CsNiC2N2Cl (space group I4/mmm), copper at the nickel position (next to 4 C), 1 in 4 by DFT (PBEsol) (remark: doubtful) -> total spin magnetic moment of the cell 3.002 Bohr magnetons
Fe2AlSi (space group Pm-3m), neutral Si-on-Al antisite (8-fold site), 32-atom cell, from the pure elements by MACE-MPA-0 (machine-learned potential) -> defect formation energy -0.4 eV
Ba3La3YO9 (space group R3) by SevenNet-l3i5 (machine-learned potential) -> θD from the mean sound velocity 306.3 K
A15 V3Au, arsenic at the vanadium position, 1 in 24 by r2SCAN meta-GGA -> N(E) within ~0.4 eV of EF 1.219 states/eV per atom
Cs2AuCdO (space group P-1), neutral cadmium vacancy, 30-atom cell by DFT (PBEsol) -> N(E) within ~0.4 eV of EF 0.205 states/eV per atom
La2Pd3AlSi4 (space group P-4m2), neutral hydrogen interstitial defect, 40-atom cell by r2SCAN-L -> N(E) within ~0.4 eV of EF 0.333 states/eV per atom
L21 NbRu2Al, gallium at the aluminum position, 1 in 8 by HSE06 hybrid DFT -> N(E) within ~0.4 eV of EF 0.025 states/eV per atom
Ag3In (space group P6_3/mmc), zinc at the indium position, 1 in 6 by rev-vdW-DF2 -> N(E) within ~0.4 eV of EF 0.314 states/eV per atom
Hf4SSe6Te (space group P3m1) by HSE06+D3(BJ) -> N(E) within ~0.4 eV of EF 0.131 states/eV per atom
GdIn (space group R-3m) by PBEsol+SOC -> net magnetic moment μ 3.6 μB/atom
PbSn2Te3 (1 0 0) (space group Immm), 11.2 Å film by r2SCAN meta-GGA -> ionization potential 4.3 eV
HfGaAl (1 0 0) (space group P4/nmm), 7.7 Å film by r2SCAN+SOC (remark: doubtful: it includes the strain energy of another functional's geometry) -> γ_surf 1.8 J/m^2
KScSe2 (space group R-3m), neutral H interstitial, 28-atom cell by vdW-DF-cx -> calculated largest spacing between adjacent energy levels near the Fermi level 1.332 eV, calculated E_gap (HOMO-LUMO) 0.000 eV
FePt2Ni2 (space group R3m) by PET-OMat-S (machine-learned potential) -> Voigt–Reuss–Hill shear modulus 86.28 GPa, VRH Young's modulus 226.7 GPa, single-crystal elastic constant C11 342.3 GPa, single-crystal elastic constant C12 147.7 GPa, single-crystal elastic constant C13 123.9 GPa, single-crystal elastic constant C33 348.9 GPa
CaVO3, (100) thin film, about 8 Å thick, with S for the outermost O by HSE06 hybrid DFT -> calculated bandgap 0.0 eV
ZrTiSn2Se8 (space group P3m1), lead at the tin position (site 2 of 2), 1 in 6 by SCAN+rVV10 (remark: doubtful: it includes the strain energy of another functional's geometry) -> substitution energy E_sub 1.1 eV
In5AsSb4 (space group R-3m), (11-20) surface, 4.2 Å film by r2SCAN meta-GGA -> N(E) within ~0.2 eV of EF 0.247 states/eV per atom
Ti4ZnN3 (space group P6_3/mmc), bismuth at the titanium position (6-fold site), 12.5% Bi by optB88-vdW -> N(E) within ~0.4 eV of EF 0.489 states/eV per atom
Ti2VSi2Ge (0 1 0) (space group Cmmm), 4.3 Å film by r2SCAN+rVV10 -> work function Φ 3.8 eV
FrNa2LiCu2P2 (space group C2/m) by BEEF-vdW (remark: doubtful: it includes the strain energy of another functional's geometry) -> formation energy -0.4 eV per atom
FrAlGe (space group P4/nmm) by HSE12 (remark: doubtful) -> N(E) within ~0.4 eV of EF 0.084 states/eV per atom
ScRuPtSn (1 0 0) (space group I-4m2), 8.6 Å film by r2SCAN+SOC -> γ_surf 1.7 J/m^2
CrMn2Si (space group Fm-3m) by SevenNet-l3i5 (machine-learned potential) -> formation energy -0.4 eV per atom
CrRh (1 1 0) (space group P4/mmm), 5.5 Å film by r2SCAN meta-GGA -> work function Φ 4.5 eV
Pd3V2S8 (space group P-3m1), freestanding sheet, 2 layers by r2SCAN+D3(BJ)-ATM -> ionization potential 6.9 eV
SrAlSiH (11-20) (space group P3m1), 12.6 Å film by r2SCAN meta-GGA -> electron affinity 3.3 eV
Sc2GaAl2N5 (space group R-3m), C substituting for N (next to 3 Ga and 3 Sc), 20% C by r2SCAN meta-GGA -> unit-cell parameter a 3.031 Å, c lattice constant 37.64 Å, average distance from the dopant site to its 6 nearest neighbors 2.235 Å, volume change per atom 2.561 %
Sn2Si4C3Ge3 (space group P1), neutral tin on the germanium site (next to 3 Si and 1 Sn), 24-atom cell by r2SCAN meta-GGA -> mean outward NN displacement Δr around the defect 0.127 Å, maximum host-atom displacement Δr_max 0.133 Å
Ba5Ta3NbO15 (space group P3m1) by MACE-MPA-0 (machine-learned potential) -> atomic volume 15 Å³/atom
orthorhombic YNiO3 perovskite, chromium at the yttrium position, 1 in 8 by r2SCAN+rVV10 (remark: doubtful: the cells may differ in a second way, such as a distortion that only some of them made, so their differences needn't come from the stated change) -> N(E) within ~0.4 eV of EF 0.132 states/eV per atom, near-EF spin polarization 97.86 %
Cu7Si (space group Fm-3m), Ge substituting for Si, 1 in 4 by DFT (PBEsol) -> N(E) within ~0.4 eV of EF 0.287 states/eV per atom
wurtzite-kesterite Ag2ZnSiS4 by r2SCAN+D4 -> calculated largest spacing between adjacent energy levels near the Fermi level 2.294 eV, calculated E_gap (HOMO-LUMO) 2.294 eV [experiment: band gap 3.28 eV (monoclinic, direct)]